Simulation summary

formula & space group & system & functional & remark & result \\
\hline
Ba$_{2}$SrAg & No. 99 & constrained to the Ba$_{2}$SrZn lattice & vdW-DF3-opt2 & - & D(E) averaged from about 0.2 eV below to about 0.2 eV above E$_{F}$ 1.012 states/eV per atom; avg. Fermi velocity v$_{F}$ 3.042 10⁵ m/s \\
Ti$_{2}$TaMo$_{3}$ & No. 65 & ε_[100] = +2%, uniaxial & r²SCAN & - & length of lattice vector a 4.618 Å; lattice parameter b 13.12 Å; unit-cell parameter c 3.186 Å; calculated density 9.717 g/cm3; average distance from each atom to its closest neighbor 2.688 Å; min. Ta–1NN distance 2.734 Å \\
Cs3RbLi2P2 & Pm, #6 & uniaxial strain ∥ [100]: +3%, transverse dimensions constant & r²SCAN & - & static relative permittivity 14 \\
LaMnBiO$_{6}$ & No. 149 & - & GGA-PBEsol & not the ground state & min. optical phonon freq. at Γ (imag. as negative) 102.8 cm-1 \\